First-principles data

Al2PN in P-4m2 | DFT (PBEsol) | density of states within about 0.4 eV of the Fermi energy: 0.148 states/eV per atom | mixing enthalpy with respect to F-43m AlP and F-43m AlN: 275.3 meV/atom
LaSb2B2N in I4/mmm | PET-OMAD-S (machine-learned potential) | single-crystal elastic constant C11: 77.53 GPa | single-crystal elastic constant C12: 72.06 GPa | single-crystal elastic constant C13: 63.92 GPa | single-crystal elastic constant C33: 158.0 GPa | single-crystal elastic constant C44: 29.46 GPa
LaAgSe2 in P2/m | r2SCAN meta-GGA | ρ: 5.806 g/cm³ | mean nearest-neighbour (NN) spacing: 2.760 Å | unit-cell parameter a: 6.862 Å | cell parameter along the b axis: 4.411 Å | unit cell dimension c: 7.649 Å | β (conventional cell): 90.04 degrees
MgScZr2 in Pmm2 | DFT (PBEsol) | ν (Hill average): 0.282 | polycrystalline longitudinal sound velocity: 4.876 km/s | polycrystalline transverse sound velocity: 2.688 km/s | Debye temperature from elastic constants: 316.3 K
In2SnPb in I-4m2, uniaxial ε_[010] = +2%, ε⊥ = 0 | SOGGA (remark: doubtful) | mean Fermi speed: 9.779 10⁵ m/s
ScRuNiIn in F-43m | optPBE-vdW | bulk modulus B: 136 GPa
SrCa3O4 in P-43m | r2SCAN+D4 | static dielectric constant ε0: 6.8
CaInGaTe4 in I-4 | DFT (PBEsol) | formation energy per atom: -0.59 eV/atom
Al4P2AsSb in R3m | r2SCAN50 | theoretical minimum vertical band gap: 3.644 eV
InAl4P3As2 in R3m, under 4.5 GPa | DFT (PBEsol) | static dielectric constant ε0: 11.1
InGa5As6 in P31m | GFN1-xTB (tight binding) | bulk modulus B: 60 GPa
Ti3SnO8 in P-43m | HSE12s+SOC | theoretical minimum vertical band gap: 4.457 eV